DFT results

* titanium disilicide (TiSi2) [Cmcm, no. 63], I_i migration, stable site: I in place of Si, Si pushed out, slowest path, the [010] direction: r2SCAN+rVV10 + harmonic transition-state theory on rescaled r2SCAN geometries and vibrations (remark: not checked against measurements; the lowest interstitial has a host atom off its site, which may take a high barrier to reach; the small cell strains the interstitial, raising its energy; the small cell strains the saddle, raising its energy; a lower path may have been missed; most of the impurity would be trapped at vacancies, so a measured diffusivity would be lower; reaching this path from the most stable site may cost more) log10 of the diffusivity in m²/s (100 °C) -52.1, log10 of the diffusivity in m²/s (400 °C) -31.7, log10 of the diffusivity in m²/s (800 °C) -22.3, activation energy of diffusion (Arrhenius slope at 400 °C) 3.39 eV, log10 of the diffusion prefactor D0 in m²/s (400 °C) -6.3